Calculated properties

When (1,3-cyclohexadiene)(p-cymene)ruthenium adsorbed on a-Si3N4 with an areal density of 4.3 per nm² for NH2 and 4.3 per nm² for NH (1.16 nm² surface unit cell) is calculated with r²SCAN+rVV10 (remark: one patch of a glass that a learned potential made; the slab has a lower form), the μ_cell(after adsorption) − μ_cell(before adsorption), positive for the positive end outward is -0.12 e Å, the ZPE correction to the adsorption energy is 0.02 eV and the harmonic-limit adsorption entropy at 250 °C, 1 bar is -200 J/(mol K).
We ran r²SCAN+rVV10 on pentanenitrile adsorbed on Mo(110) (clean surface) (1.12 nm² surface unit cell) and found that its μ_cell(after adsorption) − μ_cell(before adsorption), positive for the positive end outward is 0.37 e Å, its adsorption-induced change in work function, ΔW is -0.61 eV, its ZPE correction to the adsorption energy is -0.03 eV and its harmonic-limit adsorption entropy at 250 °C, 1 bar is -202 J/(mol K).